DFT results

optB88-vdW//r²SCAN+rVV10 gives the reaction [C6H5S]* + Mo(CO)6 → [C6H5S]Mo(CO)5* + CO at a full inhibitor layer of benzenethiol (bound by PhSH → C6H5S* + ½ H2; 2.8 per nm²), less one molecule per cell, on TiN(100) (clean surface) (1.78 nm² cell) (remark: not checked against measurements) an E$_{TS}$ relative to the separated reactants of 0.23 eV, a reaction energy before product desorption, relative to the separated reactants of -0.11 eV and an energy of the separated products relative to the separated reactants of -0.21 eV.

rev-vdW-DF2//r²SCAN+rVV10 predicts that the reaction HfCl4 → HfCl3* + Cl* at a full inhibitor layer of butyltrihydroxysilane (bound by Si(nBu)(OH)3 → SiC4H11O3* + ½ H2; 5.4 per nm²) on clean copper (111) surface (1.48 nm² cell) (remark: not checked against measurements; from a constrained structure, not a true saddle; includes a rearrangement of the surface; the reference layer relaxed to a lower form; the top may be a constrained point on the way into the layer) has an E$_{TS}$ relative to the separated reactants of 1.59 eV and a shift of the transition-state energy by the inhibitor, inhibited less uninhibited surface, each at its best site of 2.23 eV.

optB88-vdW//r²SCAN+rVV10 predicts that the reaction O-[C3H9Si]* + HfCl4 → O-HfCl3* + [C3H9Si]Cl at a full inhibitor layer of (dimethylamino)trimethylsilane (bound by SiMe3(NMe2) → SiC3H9* + C2H6N*; 0.7 per nm²) on dried amorphous SiO2, with strained, exposed Si and 1.4 free OH per nm² (1.45 nm² cell) (remark: not checked against measurements; one patch of a glass that a learned potential made; the slab has a lower form) has an E$_{TS}$ relative to the separated reactants of 1.14 eV, a ΔE‡ (from the adsorbed state) of 2.18 eV, a reaction energy before product desorption, relative to the separated reactants of 0.32 eV and an energy of the separated products relative to the separated reactants of 0.08 eV.

r²SCAN+rVV10 predicts that the reaction RuO4 → RuO3* + O* at a full inhibitor layer of butyltrihydroxysilane (bound by Si(nBu)(OH)3 → SiC4H11O3* + ½ H2; 5.1 per nm²) on bare Ru(0001) (1.57 nm² cell) (remark: not checked against measurements; from a constrained structure, not a true saddle) has an E$_{TS}$ relative to the separated reactants of -3.22 eV and a shift of the transition-state energy by the inhibitor, inhibited less uninhibited surface, each at its best site of 2.05 eV.

r²SCAN+rVV10 gives the reaction Ta(NtBu)(NMe2)3 → C10H26N4Ta* + H* (by C-H scission; Ta(NtBu)(NMe2)3 = (tert-butylimido)tris(dimethylamido)tantalum) at a full inhibitor layer of aniline (bound by aniline → C6H6N* + ½ H2; 2.7 per nm²), less one molecule per cell, on clean tungsten (110) surface (1.48 nm² cell) (remark: not checked against measurements) an E$_{TS}$ relative to the separated reactants of -0.49 eV, a shift of the transition-state energy by the inhibitor, inhibited less uninhibited surface, each at its best site of 3.54 eV and a reaction energy before product desorption, relative to the separated reactants of -1.58 eV.

optB88-vdW//r²SCAN+rVV10 gives the reaction O-H* + Hf(NO3)4 → O-Hf(NO3)3* + HNO3 at a full inhibitor layer of aniline (bound by aniline + OH* → C6H6N* + H2O; 4.2 per nm²) on amorphous HfO$_{2}$ surface with an OH density of 6.7 nm⁻² (1.19 nm² cell) (remark: not checked against measurements; a surface atom is drawn up, over an unknown barrier; from a constrained structure, not a true saddle; one patch of a glass that a learned potential made; the top may be a constrained point on the way into the layer) an E$_{TS}$ relative to the separated reactants of 0.99 eV and a shift of the transition-state energy by the inhibitor, inhibited less uninhibited surface, each at its best site of 2.51 eV.